1. Al6 Ni5 Pt1 (Pmmm), neutral Ni vacancy defect (site 3 of 3), 24-atom simulation cell, with respect to the elemental phases: HSE06 hybrid DFT (remark: doubtful: it includes the strain energy of another functional's geometry) formation energy 1.06 eV
2. Br1 H1 I1 K1 (Pm), neutral K self-interstitial, 48-atom simulation cell, with respect to the elemental phases: DFT-LDA (remark: doubtful: it includes the strain energy of another functional's geometry) formation energy 0.07 eV
3. Ca3Mg2Ag (P4/mmm), neutral Mg-on-Ag antisite, 24-atom cell, from the pure elements: LAK (remark: doubtful: it includes the strain energy of another functional's geometry) formation energy 0.44 eV
4. Al3 Co2 Ti1 (P4/mmm), neutral Co vacancy defect, 24-atom simulation cell, with respect to the elemental phases: r2SCAN meta-GGA formation energy 1.22 eV
5. Ag1 Ni1 Pd6 (P4/mmm), neutral Ni-on-Pd antisite (next to 2 Ag, 2 Ni and 8 Pd), 32-atom simulation cell, with respect to the elemental phases: r2SCAN meta-GGA (remark: doubtful: it includes the strain energy of another functional's geometry) formation energy 0.10 eV
6. Au2 Ga2 Sb1 (P63/mmc), neutral Au-on-Sb antisite, 30-atom simulation cell, with respect to the elemental phases: HSE06 hybrid DFT (remark: doubtful: it includes the strain energy of another functional's geometry) formation energy 0.06 eV
7. WRh5 (Amm2), neutral Rh vacancy (site 5 of 5), 36-atom cell, W-rich: DFT (PBEsol) formation energy 2.32 eV
8. Lu1 Pt1 Sn1 (P31m), neutral Sn-on-Pt antisite (next to 3 Lu and 6 Sn), 27-atom simulation cell, with respect to the elemental phases: HSE06 hybrid DFT (remark: doubtful: it includes the strain energy of another functional's geometry) formation energy 3.49 eV
9. Cr1 Rh2 Sn1 (I4/mmm), neutral Cr vacancy defect, 32-atom simulation cell, with respect to the elemental phases: SevenNet-0 (machine-learned potential) formation energy 0.61 eV
10. Ga1 Pd1 Ru1 Zn1 (F-43m), neutral Ru-on-Zn antisite, 32-atom simulation cell, with respect to the elemental phases: r²SCAN+rVV10 formation energy 2.14 eV
11. Ag7Te3Se (Cm), neutral Ag vacancy (site 5 of 5), 33-atom cell, from the pure elements: r2SCAN meta-GGA formation energy 0.40 eV
12. Ge3 La2 Mg1 Ni4 (P-4m2), neutral Ge vacancy defect (4-fold site), 30-atom simulation cell, with respect to the elemental phases: PET-OMat-S (machine-learned potential) formation energy 2.75 eV